Simulation summary

Task: estimate the PBEsol ΔSCF on r2SCAN+rVV10 geometries result for a surface Hf atom (bonded to 6 O and H; 1.2 Å below the adsorbate-free surface's top heavy atom) beside reacted B2H6 (split into BH2 (on Hf and O) and BH4 (on Hf)) on bare m-HfO$_2$(001) surface (areal coverage of 0.95 per square nanometer) (remark: its lab check passed, but had no case like this; the surface is metastable, as it has a lower form; its calibration, in a metal, may not carry over; other products may be lower; less sure for a transition metal in a compound).
Answer: Hf 4f7/2 BE (vs. E$_{vac}$ of the adsorbate-free surface, one-point calibration to experiment) 21.98 eV